Calculated properties

| compound | system | theory | remark | QCC C_Q for In-115 [MHz] |
|---|---|---|---|---|
| low-density amorphous structure of InGaZnO4 at 5.53 grams per cubic centimetre | In atom (bonded to 5 O at 2.04 to 2.30 Å), defect-free, quenched sample 7 | r2SCAN with semicore states | such values missed their lab check, which had only other elements; a learned potential made the glass | -360 |